Computed values

Task: estimate the PBEsol on r2SCAN+rVV10 geometries result for a freestanding ZrO$_2$ membrane with (101) faces and 8 cation layers, derived from the polar oIII polymorph (Pca2_1) (polar direction [001], N substituting for lattice O (positive face) and adsorbed H⁺ (negative face), each at 1 per 37 Å² cell) (remark: not checked against measurements).
Answer: E$_{surf}$ (mean of both faces, relative to the crystal and free NH3 and H2O at 0 K) 1.8 J m-2, ΔE vs. bulk m-phase (P21/c) and free NH$_3$ and H$_2$O at 0 K 562.9 meV per cation, bulk energy difference ΔE, parent phase minus monoclinic (P21/c) phase 52.3 meV per cation and total-energy change from the pristine slab per charge pair introduced at the surfaces, with NH$_3$ as reactant and H$_2$O as product (negative = exothermic) -0.088 eV

Task: estimate the optB88-vdW//rev-vdW-DF2 result for a (111)-oriented surface of orthorhombic HfSi (hafnium silicide) (space group Pnma, No. 62) (outer planes as cut: Si/Hf/Hf/Si at depths of 0.0/0.3/0.6/0.9 Å, axes: 6.9 × 3.8 × 5.2 Å) (remark: not checked against measurements).
Answer: E$_{surf}$ 2.2 J m-2

Task: estimate the r2SCAN on r2SCAN+rVV10 geometries result for a free-standing ($\bar{1}$01) slab of monoclinic (P21/c) HfO$_2$ with 8 cation layers (surface excess of 1 O per 35 Å² on each side, as peroxo species) (remark: not checked against measurements).
Answer: E$_{surf}$ (mean of both faces, relative to the crystal and free O2 at 0 K) 1.7 J m-2, energy with respect to the bulk monoclinic (P21/c) phase and isolated O$_2$ at 0 K 449.0 meV per cation, E$_{ads}$ per O bound as peroxide (vs. bare film + O$_2$, negative if favorable) 0.094 eV and unsigned vacuum potential jump ΔV$_{vac}$ between opposite faces 0.00 eV

Q: What does HSE06 on r2SCAN+rVV10 geometries give for a freestanding Hf$_{0.5}$Zr$_{0.5}$O$_2$ membrane with (010) faces and 4 cation layers, derived from the polar oIII polymorph (Pca2_1) (both faces modified, each with 2 × (2 F replacing one O) per 27 Å² cell, Hf and Zr occupying alternate planes, polar along c) (remark: not checked against measurements; it may have no barrier to the lower form; only metastable)?
A: The E$_{surf}$ (mean of both faces, relative to the crystal and free HF and H2O at 0 K) is -0.9 J m-2, the ΔE vs. bulk m-phase (P21/c) and free HF and H$_2$O at 0 K is -301.4 meV per cation, the oxygen-to-fluorine substitution energy of the bare film per O replaced by 2 F (reactant HF, byproduct H$_2$O, negative if favorable) is -2.236 eV, the unsigned vacuum potential jump ΔV$_{vac}$ between opposite faces is 2.25 eV and the change in ionization potential relative to the bare film (from the bulk VBM, averaged over both surfaces) is 1.30 eV.

Task: estimate the LDA on r2SCAN+rVV10 geometries result for the 8-cation-layer α-Ga$_2$O$_3$(01$\bar{1}$2) slab (corundum, R$\bar{3}$c) in vacuum (3 adsorbed H$_2$O per face per 27 Å² surface unit cell, indices based on a 5.0 × 5.0 × 13.4 Å unit cell) (remark: the same calculation in r2SCAN+rVV10 missed its lab check).
Answer: E$_{surf}$ (mean of both faces, relative to the crystal and free H2O at 0 K) -1.2 J m-2 and average adsorption energy E$_{ads}$ per H$_2$O molecule, referenced to the clean slab (negative if favourable) -1.571 eV

Q: What does PBEsol on r2SCAN+rVV10 geometries give for a free-standing (100) film of 6 cation layers cut from rock salt (Fm-3m) ZnO (bare) (remark: not checked against measurements)?
A: The E$_{surf}$ (mean of both faces) is 0.7 J m-2, the energy relative to bulk wurtzite (P63mc) is 365.7 meV per cation, the energy of the crystal that it was cut from relative to the bulk wurtzite (P63mc) phase is 226.5 meV per cation and the unsigned vacuum potential jump ΔV$_{vac}$ between opposite faces is 0.01 eV.

Q: What does HSE06 on r2SCAN+rVV10 geometries give for an unsupported 4-cation-layer slab model of the rutile (P42/mnm) TiO$_2$ (110) surface (bare surfaces) (remark: not checked against measurements)?
A: The E$_{surf}$ (mean of both faces) is 0.5 J m-2 and the unsigned vacuum potential jump ΔV$_{vac}$ between opposite faces is 0.00 eV.

Task: estimate the r2SCAN+rVV10//rev-vdW-DF2 result for a (011)-oriented surface of orthorhombic TiSi (titanium silicide) (space group Pnma, No. 62) (outer planes as cut: Si2/Ti2/Ti2/Si2 at depths of 0.0/0.8/1.5/2.3 Å, axes: 6.5 × 3.6 × 5.0 Å) (remark: not checked against measurements).
Answer: E$_{surf}$ 2.4 J m-2

Q: What does r2SCAN on r2SCAN+rVV10 geometries give for a free-standing (10-10) film of 6 cation layers cut from wurtzite (P63mc) GaN (at -2% biaxial strain, bare) (remark: not checked against measurements)?
A: The E$_{surf}$ (mean of both faces, relative to the equally strained crystal) is 2.0 J m-2, the energy relative to the bulk wurtzite (P63mc) phase without strain is 359.0 meV per cation, the energy of the equally strained crystal that it was cut from relative to the bulk wurtzite (P63mc) phase without strain is 27.1 meV per cation and the unsigned vacuum potential jump ΔV$_{vac}$ between opposite faces is 0.00 eV.

Task: estimate the RPBE//rev-vdW-DF2 result for the (112) surface of ZrAl3 (space group I4/mmm) (outer planes as cut: AlZr/Al2/AlZr/Al2 at depths of 0.0/0.7/1.3/2.0 Å, axes: 4.0 × 4.0 × 17.3 Å) (remark: not checked against measurements).
Answer: E$_{surf}$ (at mid-range chemical potentials) 1.6 J m-2

Task: estimate the DFT-PBEsol result for a (553)-oriented surface of NiSi$_2$ (nickel silicide) (fluorite structure, unreconstructed, terrace ending in a whole Si-Ni-Si layer, vicinal to (111), second lowest-energy edge termination in PBEsol at midway chemical potentials, whose least coordinated atom is Ni with 4 neighbours, with 1 fewer Si atom per period than the crystal and its terraces would have) (remark: not checked against measurements).
Answer: E$_{surf}$ (chemical potentials midway between the pure elements' limits) 1.4 J m-2

Task: estimate the RPBE//rev-vdW-DF2 result for the (10-11) surface of TaSi2 (space group P6422) (outer planes as cut: TaSi/Ta/TaSi/Si at depths of 0.0/0.6/1.2/1.7 Å) (remark: not checked against measurements).
Answer: E$_{surf}$ (at mid-range chemical potentials) 2.5 J m-2

Q: What does r2SCAN+rVV10 give for the 6-cation-layer α-Al$_2$O$_3$(11$\bar{2}$0) slab (corundum, R$\bar{3}$c) in vacuum (Miller indices refer to a 4.8 × 4.8 × 13.0 Å cell, 1 O per 36 Å² cell on each surface replaced by 2 F each) (remark: not checked against measurements)?
A: The E$_{surf}$ (mean of both faces, relative to the crystal and free HF and H2O at 0 K) is 1.0 J m-2, the energy relative to the bulk α (corundum, R-3c) phase and free HF and H2O at 0 K is 187.7 meV per cation, the oxygen-to-fluorine substitution energy of the bare film per O replaced by 2 F (reactant HF, byproduct H$_2$O, negative if favorable) is -3.368 eV, the unsigned vacuum potential jump ΔV$_{vac}$ between opposite faces is 0.00 eV and the change in ionization potential relative to the bare film (from the bulk VBM, averaged over both surfaces) is -0.23 eV.

Task: estimate the RPBE on rescaled PBEsol geometries result for the (3 2 $\bar{3}$) face of WSi$_2$ (tungsten silicide) (C11b structure, unreconstructed, vicinal to (110)) (remark: not checked against measurements).
Answer: E$_{surf}$ 2.3 J m-2

Task: estimate the PBEsol on r2SCAN+rVV10 geometries result for a free-standing (01-11) film of 3 cation layers cut from hexagonal (P-3m1) La2O3 (indices in the a, b, c = 3.9, 3.9, 6.1 Å setting, adsorbate-free) (remark: not checked against measurements).
Answer: E$_{surf}$ (mean of both faces) 0.7 J m-2, energy relative to the bulk hexagonal (P-3m1) phase 420.8 meV per cation and unsigned vacuum potential jump ΔV$_{vac}$ between opposite faces 0.00 eV

Q: What does rev-vdW-DF2 give for a (101)-oriented surface of orthorhombic Ni$_2$Si (nickel silicide) (space group Pnma, No. 62) (outer planes as cut: Ni/Ni/Si/Ni at depths of 0.0/0.1/0.3/0.6 Å, axes: 5.0 × 3.7 × 7.0 Å) (remark: not checked against measurements)?
A: The E$_{surf}$ (at mid-range chemical potentials) is 2.7 J m-2, the E$_{surf}$ (Si-poor limit) is 2.6 J m-2 and the E$_{surf}$ (Si-rich limit) is 2.8 J m-2.

Q: What does optB88-vdW//rev-vdW-DF2 give for a (110)-oriented cubic intermetallic PdAl surface (space group P2$_1$3, No. 198) (outer planes as cut: Al/AlPd/Pd/Pd at depths of 0.0/0.7/1.4/1.7 Å) (remark: not checked against measurements)?
A: The E$_{surf}$ is 1.7 J m-2.

Task: estimate the LDA on r2SCAN+rVV10 geometries result for an isolated AlN(10$\bar{1}$0) slab of 8 cation planes built from the P6_3mc wurtzite phase (bare surfaces) (remark: not checked against measurements).
Answer: E$_{surf}$ (mean of both faces) 2.5 J m-2, energy relative to bulk wurtzite (P63mc) 296.3 meV per cation and unsigned vacuum potential jump ΔV$_{vac}$ between opposite faces 0.00 eV

Task: estimate the RPBE on rescaled PBEsol geometries result for the (430) surface of Cu (space group Fm-3m) (unreconstructed, vicinal to (110)) (remark: not checked against measurements).
Answer: E$_{surf}$ 1.3 J m-2
Measurements on Cu (Fm-3m) find a mean surface energy of 1.72 J/m² (at melting point).

Task: estimate the PBEsol on r2SCAN+rVV10 geometries result for a self-standing CeO$_2$(111) film of 5 cationic layers derived from the bulk Fm-3m fluorite structure (bare surfaces) (remark: not checked against measurements).
Answer: E$_{surf}$ (mean of both faces) 0.8 J m-2, energy relative to the bulk cubic (fluorite, Fm-3m) phase 263.2 meV per cation and unsigned vacuum potential jump ΔV$_{vac}$ between opposite faces 0.00 eV